First-principles data

## Ir9CdSn8Bi2 (P-3m1, trigonal)
r2SCAN meta-GGA results
net magnetic moment: 0.00 μB/atom

## KNa3Sn4O4F12 (Pmc21, orthorhombic)
HSE06 hybrid DFT results
formation energy: -2.45 eV/atom

## ScAu2Ga (P4/mmm), (001) surface, slab: large
the study of adsorption in BEEF-vdW (on RPBE's structures) results
spread of the adsorption energy of H over BEEF-vdW's ensemble: 0.09 eV
spread of the adsorption energy of S over BEEF-vdW's ensemble: 0.23 eV
spread of the adsorption energy of H less that of S over BEEF-vdW's ensemble: 0.23 eV

## KTi9Sn2Bi3 (P-3m1)
a learned potential, on a structure that the potential relaxed and DFT didn't results
volume by a learned potential, on a structure that it relaxed and DFT didn't: 21.58 Å³ per atom
formation energy by a learned potential, on a structure that it relaxed and DFT didn't: -0.335 eV per atom
energy above rivals by a learned potential, on a structure that it relaxed and DFT didn't: -4 meV per atom